DFT results

When Zn2HgSe3 (space group Cc) is calculated with HSE, the calculated lowest direct bandgap is 1.44 eV.
We ran HSE on tetragonal beta-Bi2O3 and found that its calculated lowest direct bandgap is 2.86 eV, its density ρ is 8.73 g cm⁻³ and its energy relative to competing phases is 12 meV per atom. Measurements on it find a band gap of 2.58 eV (β, tetragonal) and a density of 9.17 g/cm³ (β, metastable phase).
We ran HSE on CdGeTeO6 (space group P312) and found that its calculated lowest direct bandgap is 4.25 eV.
We ran r2SCANh on AlIn2P3 (space group I-4m2) and found that its calculated lowest direct bandgap is 2.30 eV, its calculated band gap with SOC is 2.27 eV, its density ρ is 4.08 g cm⁻³ and its energy relative to competing phases is 16 meV per atom.